Calculated properties

Task: estimate the DFT (r2SCAN) result for an O atom (bonded to 3 In at 2.07 to 2.11 Å) in amorphous mixed oxide of indium, gallium and zinc in the atomic proportions 3:1:1 (defect-free, quenched sample 8) (remark: such values missed their lab check; a learned potential made the glass).
Answer: quadrupole coupling C_Q of ¹⁷O 4.37 MHz and field-gradient asymmetry η 0.25

Task: estimate the DFT (r2SCAN) result for an O atom (bonded to 2 In and 2 Ga at 1.99 to 2.23 Å) in amorphous InGaO_x (In/Ga = 1/1) (defect-free, quenched sample 7) (remark: such values missed their lab check; a learned potential made the glass).
Answer: quadrupole coupling C_Q of ¹⁷O 1.99 MHz and field-gradient asymmetry η 0.80

Task: estimate the HSE06 on r²SCAN geometries result for an O atom (bonded to 3 Ga at 1.83 to 2.04 Å) in amorphous mixed oxide of indium, gallium and zinc in the atomic proportions 1:4:1 (defect-free, quenched sample 5) (remark: such values missed their lab check; a learned potential made the glass).
Answer: quadrupole coupling C_Q of ¹⁷O 4.38 MHz

Task: estimate the LAK on r²SCAN geometries result for an O atom (bonded to 3 In; 2.64 Å from the defect) at an O vacancy holding one H (charge -1; as H on metal; the missing O was bonded to 3 In and 1 Ga; nearest metals In at 1.9 Å, Ga at 2.1 Å, In at 2.1 Å, In at 2.6 Å and In at 3.3 Å) in amorphous InGaO_x (In/Ga = 2/1) (remark: such values missed their lab check; a learned potential made the glass; the structure isn't a minimum in HSE06; it may ionize in a larger cell; metals trap two of the electrons, and in HSE06 such forms are almost never as stable as charge +1).
Answer: quadrupole coupling C_Q of ¹⁷O 3.94 MHz

Task: estimate the LAK on r²SCAN geometries result for an O atom (bonded to 3 Ga; 3.01 Å from the defect) at interstitial H (charge -1; as a hydroxyl; nearest metals Ga at 2.4 Å, Ga at 2.6 Å, Zn at 2.7 Å, Ga at 3.0 Å and Ga at 3.2 Å) in amorphous GaZnO_x (Ga/Zn = 5/1) (remark: such values missed their lab check; a learned potential made the glass; metals trap two of the electrons; includes a lasting rearrangement of the glass).
Answer: quadrupole coupling C_Q of ¹⁷O 4.78 MHz

Task: estimate the HSE06 on r²SCAN geometries result for an O atom (bonded to 3 Ga; 2.94 Å from the defect) at an O vacancy holding one H (charge +1; as H on metal; the missing O was bonded to 4 Ga; nearest metals Ga at 1.9 Å, Ga at 2.2 Å, Ga at 2.3 Å, Ga at 2.5 Å and Ga at 3.3 Å) in amorphous In-Ga oxide (In:Ga = 1:5) (remark: such values missed their lab check; a learned potential made the glass).
Answer: quadrupole coupling C_Q of ¹⁷O 4.91 MHz

Task: estimate the DFT (r2SCAN) result for an O atom (bonded to 4 Zn at 1.96 to 2.02 Å) in amorphous In-Ga-Zn oxide (In:Ga:Zn = 2:1:3) (defect-free, quenched sample 4) (remark: such values missed their lab check; a learned potential made the glass).
Answer: quadrupole coupling C_Q of ¹⁷O -2.60 MHz and field-gradient asymmetry η 0.42

Task: estimate the DFT (r2SCAN) result for an O atom (bonded to 1 Ga and 3 Zn at 1.87 to 2.08 Å) in amorphous GaZnO_x (Ga/Zn = 1/2) (defect-free, quenched sample 5) (remark: such values missed their lab check; a learned potential made the glass).
Answer: quadrupole coupling C_Q of ¹⁷O -3.63 MHz and field-gradient asymmetry η 0.41